DFT results

At the hybrid DFT (HSE06) level, chalcopyrite CdSiAs2 (#122) (-0.75% biaxial strain parallel to (100)) shows a lattice parameter c of 10.87 angstrom, a mass density of 5.077 g cm⁻³, a nearest-neighbor distance averaged over all atoms of 2.428 angstrom, a smallest first-neighbour distance of silicon of 2.355 angstrom, a longest Si–X distance (X = first-shell neighbor) of 2.358 angstrom and an ε_⊥ (normal to the (100) plane) of 0.733 %. Measurements on unstrained CdSiAs2 (chalcopyrite, I-42d) find a = 5.884, c = 10.882 Å (298 K) and a density of 5.12 g/cm³ (X-ray density, X-ray diffraction). According to PET-OMAD-S (machine-learned potential), CaHfN2 (#141) has a C11 of 376.2 GPa, a C12 of 85.80 GPa, a C13 of 80.58 GPa, a C33 of 334.5 GPa and a C44 of -163.3 GPa. According to TPSSh, BeCd3S2Se2 (R3m) has a theoretical band gap of 1.8 eV. According to DFT-LDA, C7H3ClN2O2 (P-1) (at 1.5 GPa) (remark: doubtful) has a m_e* of 7.04 mₑ.